MgCoGe (P4/nmm), (100) surface, 5.8 Å film by DFT (r2SCAN) → density of states within about 0.2 eV of the Fermi level 0.818 states/eV per atom
trigonal Al₃GaIn₂As₆ (P31m, #157), neutral Hᵢ, supercell of 36 atoms by DFT (r2SCAN) → calculated widest gap near the Fermi level 1.198 eV, calculated gap between filled and empty levels 0.000 eV
Ag2HgGeS2Te2 (Fmm2) by HISS → density of states within about 0.4 eV of the Fermi level 0.011 states/eV per atom
Tl2Hg3Se4 (C2/c), neutral Hg-on-Tl antisite, 36-atom cell, from the pure elements by r2SCAN+SOC (remark: doubtful: it includes the strain energy of another functional's geometry) → formation energy 1.34 eV
tetragonal InRh₂Pu₂ (P4/mbm, #127), (100) facet, 3.7 Å slab by PBEsol+SOC → work function 3.22 eV
monoclinic CaAs₂ (P2₁/m, #11), (010) facet, 5.7 Å slab by hybrid DFT (HSE06) → calculated smallest direct gap 0.560 eV
hexagonal Ta₅BGe₃ (P6₃/mcm, #193), neutral Cᵢ, supercell of 36 atoms by HSE12s → density of states within about 0.4 eV of the Fermi level 0.336 states/eV per atom
tetragonal SnRh₁₂Mo₂Ge (I4/mmm, #139) by vdW-DF3-opt1 → volume 14.2 Å³/atom
CsCl-type AlRu, Be_Al, Be doping level: 6.25% by DFT (PBEsol) → density of states within about 0.4 eV of the Fermi level 0.767 states/eV per atom
tetragonal Al₂Mn₂YC (P4/mmm, #123), N_C, substituted fraction x = 1/4 by hybrid DFT (HSE06) → density of states within about 0.4 eV of the Fermi level 0.284 states/eV per atom, spin polarisation near the Fermi level -2.76 %, net spin moment of the cell 23.54 μB, largest spin moment on one atom 3.329 μB
monoclinic Al₃Ga₅P₂As₆ (Pm, #6), neutral V_Ga (site 2 of 5), 32-atom cell, chemical potentials of the pure elements by DFT (PBEsol) (remark: doubtful) → formation energy 3.30 eV
tetragonal ZnAgYLa (P4mm, #99), (110) facet, 5.1 Å slab by EV93 → density of states within about 0.2 eV of the Fermi level 1.391 states/eV per atom
cubic GaCuRhTa (F-43m, #216), neutral Ga_Cu, supercell of 32 atoms by DFT (r2SCAN) → calculated gap between filled and empty levels 0.000 eV
antifluorite K₂Po by HSE12 → calculated smallest direct gap 2.549 eV
tetragonal TlKSe₂ (I4/mcm, #140), (100) facet, 12.0 Å slab by WC → ionization potential 5.63 eV
rhombohedral Ni₂InBiO₆ (R3, #146), neutral V_O (next to 2 Ni), 40-atom cell, chemical potentials of the pure elements by DFT (r2SCAN) (remark: doubtful: the cells may be in different spin or electronic states, so their differences needn't come from the stated change) → formation energy -1.12 eV
TiCu2Al (Fm-3m), Cr substituting for Ti, 1 in 8 by DFT (r2SCAN) → density of states within about 0.4 eV of the Fermi level 0.409 states/eV per atom, spin polarisation near the Fermi level 14.93 %, net spin moment of the cell 3.535 μB, largest spin moment on one atom 3.519 μB
monoclinic Fr₂Se₃ (Cc, #9), neutral V_Fr (7-fold site), 30-atom supercell, Se-rich conditions by hybrid DFT (HSE06) (remark: doubtful: it includes the strain energy of another functional's geometry) → formation energy 0.59 eV
rhombohedral Au₆PdBa₂Si (R-3m, #166), neutral Baᵢ, supercell of 30 atoms by WC → density of states within about 0.4 eV of the Fermi level 0.396 states/eV per atom
MnRh3Zn4 (P4/mmm), neutral Mn-on-Zn antisite (next to 8 Rh and 6 Zn), 32-atom cell by DFT (r2SCAN) → density of states within about 0.4 eV of the Fermi level 0.469 states/eV per atom, spin polarisation near the Fermi level -1.16 %, net spin moment of the cell 20.21 μB, largest spin moment on one atom 3.953 μB
TaVCo (P4/nbm) by HSE12 → density of states within about 0.4 eV of the Fermi level 0.560 states/eV per atom
β-MoGe2 (I4/mmm), Ni substituting for Ge, 1 in 18 by hybrid DFT (HSE06) (remark: doubtful: it includes the strain energy of another functional's geometry) → substitution energy 1.58 eV
tetragonal GaZnPd₂Sr (I-4m2, #119), neutral V_Pd, 25-atom cell, chemical potentials of the pure elements by optB88-vdW (remark: doubtful: it includes the strain energy of another functional's geometry) → formation energy 1.38 eV
Ir2Ni3 (R-3m) by DFT-LDA → density of states within about 0.2 eV of the Fermi level 1.831 states/eV per atom, spin polarisation near the Fermi level -9.90 %, largest spin moment on one atom 0.258 μB
monoclinic Al₈Mo₂Ti (Cm, #8), Zr_Ti, substituted fraction x = 1/5 by DFT (r2SCAN) → substitution energy 0.17 eV
tetragonal Ni₂ZrSi₂ (I4/mmm, #139), (100) facet, 5.6 Å slab by DFT (r2SCAN) → work function 4.57 eV
cubic OsAcRb₂O₆ (Fm-3m, #225), Ba_Rb, substituted fraction x = 1/8 by DFT (r2SCAN) → density of states within about 0.4 eV of the Fermi level 0.557 states/eV per atom
Ti2Co2NiSi4 (P-3m1), (11-20) surface, 5.7 Å film by DFT (PBEsol) → work function 4.37 eV
InAl4AsSb4 (R3m) by hybrid DFT (HSE06) → calculated widest gap near the Fermi level 0.592 eV, calculated gap between filled and empty levels 0.592 eV
orthorhombic InNi₅ (Cmmm, #65), (100) facet, 3.6 Å slab by hybrid DFT (HSE06) → magnetic moment 0.76 μB/atom
rhombohedral PbMgF₆ (R-3, #148), (11-20) facet, 13.3 Å slab by vdW-DF3-opt2 → ionization potential 9.43 eV
CrCo5 (Amm2), (010) surface, 6.1 Å film by MEAM (force field) → surface energy 2.01 J/m2